1. rhombohedral Al3Ag(010) slab (R-3m, rhombohedral), 7.2 Å film: DFT (PBEsol) vacuum work function 4.15 eV
2. orthorhombic TaTiSi4(110) slab (F222, orthorhombic), 6.2 Å film: DFT-LDA vacuum work function 4.19 eV
3. monoclinic RuOsAs4(110) slab (P2/m, monoclinic), 10.6 Å film: DFT (PBE) vacuum work function 4.84 eV
4. orthorhombic TiGeSi(110) slab (F222, orthorhombic), 8.5 Å film: DFT (PBE) vacuum work function 4.00 eV